{"compound": "amorphous SiO2 with 4.1 OH per nm²", "system": "band of the O-H stretch of weakly hydrogen-bonded OH bonded to Si (2 modes per cell) at the reacting site before the step O-H* + O-HfCl3* → (O)2HfCl2* + HCl (earlier: HfCl4 binds at O-H and loses Cl as HCl), 1.5 nm² cell", "method": "r²SCAN+rVV10", "remark": "not checked against measurements; one small patch, and a learned potential made the glass", "per-cell infrared absorption intensity for light polarized normal to the surface [km/mol]": 230}
{"compound": "clean 2×1-reconstructed Si(001) surface", "system": "band of the Si-As stretch of AsH2 bonded to Si (mixed with the motion of the slab's own bonds; one mode per cell) at the reacting site after the step AsH3(g) → AsH2* + H* (at the two atoms of one dimer (bare Si and bare Ge)), in-plane cell area of 2.4 nm²", "method": "r²SCAN+rVV10", "remark": "not checked against measurements; this method's intensities are noisy on Si and Ge, and weak ones by twofold or more; the product may have lower forms; less sure, as it couples to atoms that were held", "per-cell infrared absorption intensity for light polarized normal to the surface [km/mol]": 1.2}